{"compound": "Sr₂PtH₄ (strontium platinum hydride)", "space_group": "I4/mmm, tetragonal", "system": "neutral V_H (1-fold site), 35-atom cell", "method": "DFT-PBEsol", "net spin magnetisation per cell [Bohr magnetons]": 1, "maximum local spin moment [Bohr magnetons]": 0.088}
{"compound": "AuAl", "space_group": "P4/nmm", "system": "(001) surface, 5.3 Å film", "method": "TASK", "E_vac − EF [eV]": 4.15}
{"compound": "CsTlI₄ (cesium thallium iodide)", "space_group": "P2₁/c, monoclinic", "system": "Cl_I (3-fold site), 1 in 16", "method": "DFT-PBEsol", "substitution energy [eV]": -0.37}
{"compound": "Ag₂O₄SiZn", "space_group": "Pc, monoclinic", "system": "Hg_Zn, 1 in 4", "method": "DFT-HSE06", "lattice parameter a [Å]": 5.527, "b-axis length [Å]": 5.621, "lattice parameter c [Å]": 8.864, "average bond length at the dopant site (4 nearest neighbors) [Å]": 2.211, "volume change per atom [%]": 2.607}